Simulation summary

| crystal | symmetry | case | theory | 900 K Seebeck coefficient when doped to 1e+18 carriers per cubic centimeter [uV/K] | 900 K Seebeck coefficient when doped to 1e+19 carriers per cubic centimeter [uV/K] | 900 K Seebeck coefficient when doped to 1e+20 carriers per cubic centimeter [uV/K] | 900 K Seebeck coefficient when doped to 1e+21 carriers per cubic centimeter [uV/K] |
|---|---|---|---|---|---|---|---|
| SrY$_2$S$_4$ | #62 | electron carriers | r2SCAN+SOC | -581 | -384 | -196 | -70 |